Task: estimate the PBEsol ΔSCF on r2SCAN+rVV10 geometries result for a C atom (bonded to 3 H and C; one of 2 alike) of intact adsorbed acetylacetone (enol) on bare anatase TiO2(101) (coverage 0.86 per nm²) (remark: not checked against measurements).
Answer: core-level C 1s binding-energy shift (relative to C bonded to 3 H and C in gaseous Hacac, a mean over 2 such atoms) -0.31 eV

Q: What does r2SCAN+rVV10 give for the band of the rock of CH3 bonded to Si (mixed with the antisymmetric Si-C stretch of CH3 bonded to Si; the lower in wavenumber of 2 such; 2 modes per cell) at the reacting site after the step O-H* + SiMe3(NMe2) → O-SiMe3* + HNMe2 on hydroxylated m-HfO2(-111) (2.3 terminal OH and 2.3 μ-OH per nm²) (1.3 nm² supercell) (remark: such values missed their lab check in r2SCAN+rVV10; the product may have lower forms)?
A: The harmonic wavenumber of the band's lowest mode is 745 cm-1 and the harmonic wavenumber of the band's highest mode is 754 cm-1.

Q: What does DFT-HSE06 give for La_Zr in monoclinic zirconia in P2_1/c, No. 14 (total magnetic moment 1 μB for q = 0 and 0 μB for q = -1) (remark: the same atoms are lower as another defect; such values missed their lab check)?
A: The effective phonon energy (charge 0, along the 0/-1 configuration coordinate) is 32 meV, the relaxation energy (charge -1, from the geometry of charge 0) is 1.57 eV, the Huang Rhys factor (charge -1, from the geometry of charge 0) is 41, the effective phonon energy (charge -1, along the 0/-1 configuration coordinate) is 35 meV and the emission width at 0 K (electron capture at charge 0) is 0.65 eV.

Q: What does optB86b-vdW on r2SCAN geometries give for Pt_Zr in hexagonal zirconium diboride in P6/mmm, No. 191 (remark: not checked against measurements; may not be converged with the cell's size)?
A: The solution energy (against bulk Pt and bulk Zr) is 5.52 eV.

Task: estimate the LAK on r2SCAN geometries result for an O atom (bonded to 1 In, 1 Ga and 1 Zn at 1.83 to 2.14 Å) in InGaZnO4 quenched into the amorphous state at 3 K ps⁻¹ (quenched, defect-free, sample ID 6) (remark: such values missed their lab check; a learned potential made the glass).
Answer: quadrupole coupling C_Q of ¹⁷O 3.87 MHz

Task: estimate the rev-vdW-DF2 + harmonic transition-state theory result for inward diffusion of H at the N-terminated ε-TaN(10-11) surface (1.2 H atoms per nm², from the lowest-energy adsorption site to the lowest-energy subsurface site at depth ≤ 2.15 Å, without tunneling) (remark: not checked against measurements).
Answer: log10 of the rate constant in s⁻¹ (200 °C) -1.6, log10 of the rate constant in s⁻¹ (300 °C) 0.9 and log10 of the rate constant in s⁻¹ (400 °C) 2.8

Task: estimate the DFT-HSE06 result for Ca_Sc in cubic scandium oxide (lattice site of multiplicity 8 and Wyckoff letter a, bonded to 6 O, bond lengths averaging 2.12 Å) (remark: a charge may not be stable; the host's gap may be too narrow; not checked against measurements).
Answer: transition level above valence band (+2/+1) 0.28 eV and transition level below conduction band (+2/+1) 5.43 eV

Task: estimate the r2SCAN+rVV10 result for a wurtzite AlN(0001) film sandwiched between two Pt(111) electrodes under short-circuit boundary conditions (8 cation planes thick, fcc Pt strained to fit the film, abrupt single-domain model, with 1 N added for each outermost cation at its top interface, polarized away from the top interface) (remark: not checked against measurements; an electrode reconstructed; an electrode reconstructed in the reference capacitor; includes any change in the interface's reconstruction).
Answer: energy change from the stoichiometric interface (relative to N2 at 0 K, uncorrected) 1.49 eV per N added

Q: What does PBE0-D3(BJ)/SMD//B3LYP-D4 give for H3O⁺-assisted cleavage of the In–N bond by HF in water for the InCl2(H2O)-NHIn(OH)2(H2O) cluster model of InN (1 M pre-complexed etchant, +3 explicit H2O, new metal-ligand bond forms first) (remark: this method missed its lab check; the metal has fewer neighbors than in many solids, so may react far more easily than its film; the metal may hold too few waters; ωB97M-V's barriers on metals are below measured ones; forms with a further bridge, which can be much lower, were left out)?
A: The Gibbs energy barrier at 25 °C (largest rise from the reactants or any minimum reached first) is 68.7 kJ/mol and the log10 of the Eyring rate per bond in s⁻¹ (25 °C, 1 mol/L of preassociated etchant) is 0.8.

Q: What does DLPNO-CCSD(T)/CBS//B3LYP-D4 plus ωB97M-V/SMD solvation give for the aqueous cleavage of the Si-C bond of Si(OH)2-CH2 in the ring Si(OH)2CH2(SiH2CH2) (a cluster model of SiC or SiCO) by acid hydrolysis with H3O⁺ (microsolvated by 3 additional H2O, c(etchant) = 1 mol/L, direct path without an adduct) (remark: this method missed its lab check; the change with temperature is unreliable; probably too high, as the hydronium must stay beside the bond)?
A: The log10 of the Eyring rate per bond in s⁻¹ (80 °C, 1 mol/L of etchant) is -6.8 and the log10 of the Eyring rate per bond in s⁻¹ (160 °C, 1 mol/L of etchant) is -5.0.

Task: estimate the DFT-r2SCAN result for an O atom (bonded to 1 In and 2 Ga; 2.55 Å from the defect) at an O vacancy with one H 2.8 Å away (charge -1; as H on metal; the missing O was bonded to 3 Ga; the metals nearest to the vacant site are Ga at 1.5 Å, Ga at 1.7 Å, Ga at 2.2 Å, Ga at 3.2 Å and Ga at 3.3 Å) in In-Ga-O in the amorphous phase (In:Ga at. ratio 1:5) (remark: such values missed their lab check; a learned potential made the glass; metals trap two of the electrons, and in HSE06 such forms are almost never as stable as charge +1).
Answer: quadrupole coupling C_Q of ¹⁷O -4.97 MHz and field-gradient asymmetry η 0.38

Q: What does DD-PBE0 on HSE06 geometries give for the Se_Si–Zn_Si complex in diamond cubic silicon (charge +1, spin 1/2, about Cs symmetry, nucleus: Si with 4 Si at 2.35 to 2.36 Å, 3.8 Å from the atom with the most spin, mean of 2 alike, the higher in isotropic coupling's size of 2 such) (remark: probably depends on the cell's size; the isotropic part lacks core polarization)?
A: The isotropic ²⁹Si hyperfine coupling a is -4.61 MHz and the axial ²⁹Si hyperfine coupling b (A∥ = a + 2b) is -2.80 MHz.

Task: estimate the DFT-r2SCAN result for Na on Cu's site next to interstitial H in Cu2O in Pn-3m (charge +1, C1 symmetry, local vibrational mode: the 3rd highest of 6, a bend or wag of H across its bond to O) (remark: the structure may be metastable in r2SCAN).
Answer: isotope shift of the harmonic wavenumber (¹⁸O in place of ¹⁶O at an O 0.98 Å from the defect's H) -8.8 cm-1

Task: estimate the HSE06 on r2SCAN geometries result for interstitial H at the Si core of the 90° Shockley partial in SiC in F-43m (Burgers vector 1/6⟨112⟩, line along ⟨110⟩, glide plane (111), core structure: glide set, with the double-period reconstruction, one defect per 12.3 Å of line) (remark: not checked against measurements).
Answer: most stable charge state (at the core, Fermi level at mid-gap) 1 e, most stable charge state (in the bulk, Fermi level at mid-gap) 1 e, transition level above the bulk valence band (+1/-1, at the core) 2.06 eV and transition level above the bulk valence band (+1/-1, in the bulk) 1.75 eV

Q: What does HSE06 on r2SCAN geometries give for an O atom (bonded to 1 In and 2 Ga; 2.56 Å from the defect) at interstitial H (charge -1; as a hydroxyl; nearest metals Ga at 2.4 Å, Ga at 2.4 Å, Ga at 2.5 Å, In at 2.6 Å and Ga at 3.1 Å) in In-Ga-O in the amorphous phase (In:Ga at. ratio 1:2) (remark: such values missed their lab check; a learned potential made the glass; metals trap two of the electrons, and in HSE06 such forms are almost never as stable as charge +1; includes a lasting rearrangement of the glass)?
A: The quadrupole coupling C_Q of ¹⁷O is 6.14 MHz.

Q: What does rev-vdW-DF2 on r2SCAN+rVV10 geometries give for one Nb atom on free-standing graphene with a divacancy whose 4 rim atoms are alternately substituted by N and O (remark: the same calculation in r2SCAN+rVV10 missed its lab check)?
A: The binding energy (at its deepest site, against the free atom, positive if bound) is 6.88 eV, the energy relative to the free atom (at the transition state for passing through) is -3.98 eV, the energy relative to an adatom on the pristine sheet (at its deepest site) is -5.41 eV and the energy relative to an adatom on the pristine sheet (at the transition state for passing through) is -2.52 eV.